{"compound": "ZrNb7", "space_group": "P2/m", "method": "GFN1-xTB (tight binding)", "remark": "doubtful: it relaxed to a cell whose proportions differ from the given one's by over 8%", "bulk modulus [GPa]": 73}
{"compound": "InGa2Sb3", "space_group": "P3m1", "method": "DFT-PBEsol", "bulk modulus [GPa]": 48}
{"compound": "HfZrGe2S8", "space_group": "P2", "method": "MACE-MPA-0 (machine-learned potential)", "bulk modulus [GPa]": 19}
{"compound": "GaAlNAs", "space_group": "Pmm2", "system": "with the lattice vectors of GaAlNP", "method": "PET-MAD-S 1.6 (machine-learned potential)", "bulk modulus [GPa]": 145}